tantalum tungsten molybdenum phosphide (TaWMoP3) (Pmm2), neutral Ta self-interstitial, 48-atom cell by r2SCAN -> density of states within about 0.4 eV of the Fermi level 0.408 states/eV per atom
infinite-layer SrCuO2 (P4/mmm), Pb substituting for Sr, 1 in 8 by r2SCAN-L -> density of states within about 0.4 eV of the Fermi level 0.224 states/eV per atom